DFT results

Q: What does ωB97M-V//ωB97X-D3(BJ) give for the gas-phase dissociation CHF2CHF → C2HF3 + H (parent molecule: 1,2,2-trifluoroethyl radical) (remark: not checked against measurements)?
A: The bond dissociation energy at 0 K is 1.82 eV.

Task: estimate the ωB97M-V//ωB97X-D3(BJ) result for the HfF(OH) + F channel of gas-phase HfF2(OH) dissociation (remark: not checked against measurements).
Answer: bond dissociation energy at 0 K 6.55 eV

Q: What does PBE0-D3(BJ)//ωB97X-D3(BJ) give for the gas-phase dissociation BBr2 → BBr + Br (remark: not checked against measurements)?
A: The bond dissociation energy at 0 K is 3.09 eV.

Task: estimate the B2GP-PLYP-D3(BJ)//ωB97X-D3(BJ) result for the gas-phase dissociation AlMe(OSiMe3) → Al(OSiMe3) + CH3 (remark: not checked against measurements).
Answer: bond dissociation energy at 0 K 1.34 eV

Task: estimate the CCSD(T)//ωB97X-D3(BJ) result for the gas-phase dissociation Ta(NtBu) → Ta + NtBu (remark: not checked against measurements; an atom's spin-orbit lowering may be too small).
Answer: bond dissociation energy at 0 K 5.91 eV

Task: estimate the r2SCAN-D4//ωB97X-D3(BJ) result for the gas-phase dissociation AlHEt → AlEt + H (remark: not checked against measurements).
Answer: bond dissociation energy at 0 K 2.25 eV

Q: What does B2GP-PLYP-D3(BJ)//ωB97X-D3(BJ) give for vapor-phase RuBr(CO)4 splitting into neutral RuBr(CO)3 and CO fragments (remark: not checked against measurements)?
A: The bond dissociation energy at 0 K is 1.23 eV.

Q: What does ωB97M-V//ωB97X-D3(BJ) give for the gas-phase dissociation AlMe → Al + CH3 (remark: not checked against measurements)?
A: The bond dissociation energy at 0 K is 3.12 eV.

Task: estimate the r2SCAN-D4//ωB97X-D3(BJ) result for the gas-phase dissociation Mo(MeCp)(CO)2 → Mo(CO)2 + MeCp (remark: not checked against measurements; a ground state's spin is unsure).
Answer: bond dissociation energy at 0 K 4.16 eV

Task: estimate the ωB97M-V//ωB97X-D3(BJ) result for the gas-phase dissociation Co(EtCp)2 → Co(EtCp) + EtCp (remark: not checked against measurements).
Answer: bond dissociation energy at 0 K 3.64 eV

Q: What does ωB97M-V//ωB97X-D3(BJ) give for the gas-phase dissociation PH2(NHtBu) → PH2 + NHtBu (remark: not checked against measurements)?
A: The bond dissociation energy at 0 K is 3.10 eV.

Task: estimate the B2GP-PLYP-D3(BJ)//ωB97X-D3(BJ) result for the InF2 + H channel of gas-phase InHF2 dissociation (remark: not checked against measurements).
Answer: bond dissociation energy at 0 K 2.82 eV

Q: What does B2GP-PLYP-D3(BJ)//ωB97X-D3(BJ) give for the gas-phase dissociation AlMeBr → AlBr + CH3 (remark: not checked against measurements)?
A: The bond dissociation energy at 0 K is 1.45 eV.

Q: What does B2GP-PLYP-D3(BJ)//ωB97X-D3(BJ) give for the gas-phase dissociation InCl3(PMe3) → InCl3 + PMe3 (remark: not checked against measurements)?
A: The bond dissociation energy at 0 K is 1.63 eV.

Q: What does B2GP-PLYP-D3(BJ)//ωB97X-D3(BJ) give for the ZnBr + H channel of gas-phase ZnHBr dissociation (remark: not checked against measurements)?
A: The bond dissociation energy at 0 K is 3.22 eV.

Task: estimate the B2GP-PLYP-D3(BJ)//ωB97X-D3(BJ) result for the gas-phase dissociation CrBr → Cr + Br (remark: not checked against measurements; includes a large, rough spin-orbit shift).
Answer: bond dissociation energy at 0 K 3.32 eV

Q: What does CCSD(T)//ωB97X-D3(BJ) give for the gas-phase dissociation GaCp → Ga + Cp (remark: not checked against measurements)?
A: The bond dissociation energy at 0 K is 3.66 eV.

Q: What does B2GP-PLYP-D3(BJ)//ωB97X-D3(BJ) give for the gas-phase dissociation Ge(NMe2)2 → Ge(NMe2) + NMe2 (remark: not checked against measurements)?
A: The bond dissociation energy at 0 K is 2.93 eV.

Q: What does B2GP-PLYP-D3(BJ)//ωB97X-D3(BJ) give for the gas-phase dissociation Ru(allyl)Br → RuBr + allyl (remark: not checked against measurements)?
A: The bond dissociation energy at 0 K is 3.22 eV.

Task: estimate the CCSD(T)//ωB97X-D3(BJ) result for the HfF3 + F channel of gas-phase HfF4 dissociation (remark: not checked against measurements).
Answer: bond dissociation energy at 0 K 6.95 eV

Task: estimate the PBE0-D3(BJ)//ωB97X-D3(BJ) result for the gas-phase dissociation HOI → IO + H (remark: not checked against measurements).
Answer: bond dissociation energy at 0 K 3.97 eV

Task: estimate the ωB97M-V//ωB97X-D3(BJ) result for the gas-phase dissociation GaH(OiPr) → GaH + OiPr (remark: not checked against measurements).
Answer: bond dissociation energy at 0 K 2.29 eV

Q: What does PBE0-D3(BJ)//ωB97X-D3(BJ) give for the ZrCl2(NCO) + Cl channel of gas-phase ZrCl3(NCO) dissociation (remark: not checked against measurements)?
A: The bond dissociation energy at 0 K is 4.92 eV.

Q: What does PBE0-D3(BJ)//ωB97X-D3(BJ) give for the gas-phase dissociation TaCl4(OMe) → TaCl3(OMe) + Cl (remark: not checked against measurements)?
A: The bond dissociation energy at 0 K is 3.91 eV.